Simulation summary

With r²SCAN ΔSCF on r²SCAN+rVV10 geometries, we obtain for a surface Ti atom (bonded to 6 O, and to O of the adsorbate; 3.9 Å below the adsorbate-free surface's top heavy atom) beside adsorbed atomic O on hydroxylated anatase TiO2(001), with 4.7 terminal OH per nm² (coverage 0.78 per nm²) (remark: the real surface's full reconstruction is left out; a bond of the surface opens; less sure for a transition metal in a compound) a Ti 2p3/2 binding energy shift relative to the substrate peak of -0.07 eV, an initial-state contribution to the Ti 2p3/2 core-level shift relative to the substrate peak of 0.07 eV and a final-state component of the Ti 2p3/2 CLS (referenced to the substrate line) of -0.14 eV.